- trigonal In7GaN8 (P3m1, trigonal), neutral indium vacancy defect (Vac_In) (site 5 of 7), 48-atom cell, from the pure elements: PET-OMat-S (machine-learned potential) E_f 5.87 eV
- rhombohedral MgZnSn2O6 (R3, rhombohedral), neutral tin-on-magnesium antisite (Sn_Mg), 40-atom cell, from the pure elements: DFT (PBEsol) E_f 4.76 eV
- tetragonal HfTiN2 (P4/mmm, tetragonal), neutral nitrogen vacancy defect (Vac_N) (next to 4 Hf and 2 Ti), 32-atom cell, from the pure elements: PET-MAD-S 1.6 (machine-learned potential) E_f 3.15 eV
- 1T-PtSe2, neutral platinum vacancy defect (Vac_Pt), 27-atom cell, Pt-rich: DFT-LDA (remark: doubtful: it includes the strain energy of another functional's geometry) E_f 2.27 eV
- HfZrC2 (P4/mmm), neutral Zr-on-Hf antisite, 32-atom cell, from the pure elements: PET-OMat-S (machine-learned potential) E_f 0.17 eV
- orthorhombic WMoSi4 (Cmme, orthorhombic), neutral tungsten vacancy defect (Vac_W), 36-atom cell, from the pure elements: DFT (r2SCAN) (remark: doubtful: it includes the strain energy of another functional's geometry) E_f 3.52 eV
- orthorhombic Cs2Rb2Cl3Br (Pmm2, orthorhombic), neutral rubidium interstitial (Rb_i), under +0.8% of biaxial strain in the (100) plane ({110} on the underlying tetragonal axes), 32-atom cell, from the pure elements: PBE+D3 (remark: doubtful: it includes the strain energy of another functional's geometry) E_f 2.79 eV
- trigonal GeBiSb3Te7 (P3m1, trigonal), neutral antimony-on-tellurium antisite (Sb_Te) (site 7 of 7), 36-atom cell, from the pure elements: DFT-LDA E_f 0.52 eV
- trigonal InGa2NAs2 (P3m1, trigonal), neutral indium-on-gallium antisite (In_Ga) (next to 4 As), 24-atom cell, from the pure elements: DFT (PBEsol) E_f 0.71 eV
- monoclinic Ru2GeSi (P21, monoclinic), neutral carbon interstitial (C_i), 32-atom cell, from the pure elements: r²SCAN+D3(BJ)-ATM (remark: doubtful: it includes the strain energy of another functional's geometry) E_f 3.38 eV
- AgO (P42/mmc), neutral H interstitial, 32-atom cell, O-rich: PBE+D4 (remark: doubtful: it includes the strain energy of another functional's geometry) E_f 1.72 eV
- hexagonal Cu2SnBi (P-6m2, hexagonal), neutral bismuth-on-tin antisite (Bi_Sn), 32-atom cell, from the pure elements: DFT (PBE) (remark: doubtful: it includes the strain energy of another functional's geometry) E_f 0.35 eV
- orthorhombic Mg14MoGa (Amm2, orthorhombic), neutral hydrogen interstitial (H_i), 32-atom cell, from the pure elements: DFT-LDA (remark: doubtful: it includes the strain energy of another functional's geometry) E_f -0.54 eV
- monoclinic Al3Ga3As4Bi2 (Cm, monoclinic), neutral gallium-on-arsenic antisite (Ga_As) (site 2 of 2), 48-atom cell, from the pure elements: DFT (PBE) (remark: doubtful) E_f 1.80 eV
- rhombohedral Bi2Te2Se (R-3m, rhombohedral), neutral tellurium vacancy defect (Vac_Te), 35-atom cell, from the pure elements: SevenNet-l3i5+D3(BJ) (machine-learned potential) E_f 1.49 eV
- trigonal H2CdO2 (P-3m1, trigonal), neutral lithium interstitial (Li_i), 30-atom cell, from the pure elements: PBE+D3 (remark: doubtful: it includes the strain energy of another functional's geometry) E_f -0.76 eV